First-principles data

| formula | space group | case | observed | method | result |
|---|---|---|---|---|---|
| orthorhombic Na2AuSb | Cmcm | temperature: 300, mass of: Au, mass: 50.0 | - | Boltzmann equation in r2SCAN, with Au's mass set to 50 | orientation-averaged phonon thermal conductivity at 300 K from the Boltzmann transport equation using r²SCAN and a modified mass for one element 0.96 W/(m K); lattice thermal conductivity along the most conductive direction at 300 K (BTE, r2SCAN, atomic mass of one element changed) 1.15 W/(m K); lowest directional κ_L at 300 K (r2SCAN, phonon BTE, mass of one element altered) 0.80 W/(m K); ratio of κ_ph along the most conductive direction to that along the least conductive at 300 K with one element assigned a different mass (Boltzmann transport, r²SCAN meta-GGA) 1.44; isotopically pure average lattice thermal conductivity at 300 K (r2SCAN, BTE, one element's mass changed) 0.96 W/(m K); r²SCAN BTE mode-averaged phonon linewidth normalized by frequency at 300 K with mass substitution on one element 7.08 % |
| Ti3Ge2 | P4/mbm | - | - | DFT-PBEsol | crystal density 6.14 g/cc; energy above the lowest-energy combination of other phases 44 meV atom⁻¹; density of states at the Fermi level 0.85 per eV per atom |
| orthorhombic TmNiGe | Pnma | (201) surface plane, spin-paired calculation | - | DFT (r2SCAN) | E_vac − E_F 3.61 eV |
| tetragonal AgMg2AlSe4 | I-42m | - | - | DFT (r2SCAN) | crystal density 4.07 g/cc; energy above the lowest-energy combination of other phases -1 meV atom⁻¹; atomization energy per atom 3.61 eV atom⁻¹ |
| tetragonal Mn4Co3 | I4/mmm | - | - | DFT (r2SCAN) | maximum local magnetic moment 3.29 Bohr magnetons; μ_0M_s 0.00 T; Fermi-level spin polarization magnitude 0.00 %; FM stabilisation energy against the most favourable competing order -80 meV per magnetic atom |
| zinc blende ZnS | - | - | thermal conductivity 26.4 W/(m K) (zincblende, 273 K, mineral) | Boltzmann equation in r2SCAN | r2SCAN BTE coherent share of κ_lat at 300 K 1.07 %; κ_L,max/κ_L,min at 300 K (r2SCAN, BTE) 1.00; smallest principal value of the lattice thermal conductivity tensor at 300 K from the Boltzmann transport equation with r²SCAN 36.10 W/(m K); mean relative spectral width of the phonon modes at 300 K from Boltzmann transport theory at the r²SCAN level 1.78 %; orientation-averaged phonon thermal conductivity at 300 K from r²SCAN Boltzmann transport calculations 36.10 W/(m K); r²SCAN κ_l,avg at T = 300 K and grain size d = 20 nm 4.54 W/(m K) |
| AgCuAl2S4 | I-4 | - | - | DFT (r2SCAN) | K_0 79 GPa |
| rhombohedral MnNbCl6 | R-3 | - | - | HSE06, on the structure from r2SCAN+U, of the electrons alone, at long wavelengths | optical refractive index 2.001; Δn 0.041 |
| Ta7(P2O7)8 | P-1 | (111) surface | - | DFT (r2SCAN) | surface energy γ 0.58 J/m^2 |
| orthorhombic FeCoNi3 | Cmcm | - | - | DFT (r2SCAN) | volume 10.8 Å3/atom |
| monoclinic Ag2CdSnSe2S2 | C2 | (13-1) surface plane | - | DFT (r2SCAN) | surface energy γ 0.43 J/m^2 |
| orthorhombic Zn2GaO2N | Cmc21 | temperature: 600, bands: hse06, carriers: electrons, doping: 19 | - | r2SCAN's bands fitted to HSE06's (with spin-orbit coupling) | energy gap E_g of the band structure used, at the HSE06+SOC level 2.36 eV |
| Zr4RhSi | P4/mcc | - | - | DFT (r2SCAN) | lowest principal resistivity ρ_min at 300 K (phonon scattering only) 70.77 μΩ-cm |
| orthorhombic Ba3Sr4O7 | Immm | - | - | hybrid DFT (HSE06) | high-frequency dielectric constant 3.52; frequency of the lowest-lying optic mode at the zone centre 53 cm-1; wavenumber of the highest vibrational mode at the Brillouin zone center with TO–LO splitting 455 cm-1 |
| monoclinic RbCOF3 | P21/c | - | - | HSE06+D3 | volume 15.5 Å3/atom |
| Cd2Ge2Sb3P | C2 | - | - | r2SCAN+rVV10 | K_0 54 GPa |
| Sc2TeO6 | P42/mnm | - | - | TASK | calculated offset of the lowest direct gap above the band gap from the TASK meta-GGA 0.00 eV |
| orthorhombic Gd3AlO6 | Cmc21 | - | - | r2SCAN+rVV10 | frequency of the lowest-lying optic mode at the zone centre 74 cm-1 |
| 1T-TiTe2 | P-3m1 | - | formation enthalpy -50.9 kcal/mol | r2SCAN+D4 | formation energy per atom -0.83 eV atom⁻¹ |
| orthorhombic Dy3Al4 | Immm | - | - | DFT (r2SCAN) | elastic shear modulus 53 GPa; Young's modulus 128 GPa |
| monoclinic KBaGdMo3O12 | C2 | - | - | r2SCAN+U, with HSE06's ε∞ | static k value 10.0 |
| orthorhombic LuMoC2 | Pnma | - | - | DFT (r2SCAN) | elastic shear modulus 120 GPa; Young's modulus 303 GPa |
| tetragonal MgCd3S4 | I-42m | temperature: 300 | - | DFT (r2SCAN) | lattice thermal conductivity along the c axis at 300 K (BTE, r2SCAN) 7.94 W/(m K) |
| dolomite CaMg(CO3)2 | - | - | formation enthalpy -2326.3 kJ/mol (298.15 K) | hybrid DFT (HSE06) | formation energy per atom -2.24 eV atom⁻¹ |